DFT results

Formula	Symmetry	Theory	Bandwidth of hyperbolic dispersion [eV]	Average imaginary part of the interband relative permittivity (800–2500 nm)
Y2Cu2Zn	P4/mbm	DFT (r2SCAN)	0.00	34
hexagonal Sn₂Ga₃PdCa₃	P6̄2m, #189	DFT (r2SCAN)	0.00	29
tetragonal CaK₈Te₆	I4̄2m, #121	r2SCAN+rVV10	1.53	0.27
tetragonal Sn₈IrCa₂	P4/mmm, #123	DFT (r2SCAN)	0.00	75
hexagonal Al₂Pt₄ScY	P6̄m2, #187	DFT (r2SCAN)	0.00	35
Sc2Pd2Al3	C2/m	DFT (r2SCAN)	0.00	39
orthorhombic In₂AgCa	Cmcm, #63	DFT (r2SCAN)	0.00	37
Y3Mg3PtAu2	P-62m	DFT (r2SCAN)	0.00	37
orthorhombic Al₃PtNb₁₂	Pmmm, #47	DFT (r2SCAN)	0.00	61
tetragonal Zn₂PdRh₂NiMg₂	P4̄m2, #115	DFT (r2SCAN)	0.00	24
tetragonal Al₄Cu₈Y	I4/mmm, #139	DFT (r2SCAN)	0.00	49
hexagonal In₃PtPdSc₃	P6̄, #174	DFT (r2SCAN)	0.00	38
LaCu2In2	C2/m	DFT (r2SCAN)	0.00	32
orthorhombic Cu₃LaSr	Cmcm, #63	DFT (r2SCAN)	0.00	38
Cu2ZnInSe4	I-42m	DFT (r2SCAN)	0.00	5.3
orthorhombic GaCu₃Sr₄	Pmm2, #25	DFT (r2SCAN)	0.00	27
monoclinic SnTe₂	P2₁/m, #11	r2SCAN+rVV10	0.00	44
SrYAu2Ga4	Amm2	DFT (r2SCAN)	0.00	36
MgAgZn2	I-4m2	DFT (r2SCAN)	0.00	59
orthorhombic AlZn₃Ca₃	Cmcm, #63	DFT (r2SCAN)	0.00	43
hexagonal ZnAgBa	P6₃/mmc, #194	DFT (r2SCAN)	0.00	29
orthorhombic InCu₂Ba₂	Cmmm, #65	DFT (r2SCAN)	0.00	28
tetragonal CuPdSrSbAs	P4/nmm, #129	DFT (r2SCAN)	0.00	32
CaMg2In9	P4/mmm	DFT (r2SCAN)	0.00	81
tetragonal Ag₅La₄Ca	P4/mmm, #123	DFT (r2SCAN)	0.00	29
LaMg2Zn	Cmcm	DFT (r2SCAN)	0.00	43
tetragonal ZnPd₂Nb	P4/mmm, #123	DFT (r2SCAN)	0.00	37
monoclinic Pt₂IrLa₄	C2/m, #12	DFT (r2SCAN)	0.00	30
monoclinic Al₃Zn₂	C2/m, #12	DFT (r2SCAN)	0.00	92
tetragonal Ga₃In₄Sr	P4/mmm, #123	DFT (r2SCAN)	0.00	43
Mg8PdZn2	C2/m	DFT (r2SCAN)	0.00	50
tetragonal Pt₄Ca₂Ge₃Si	P4̄m2, #115	DFT (r2SCAN)	0.00	40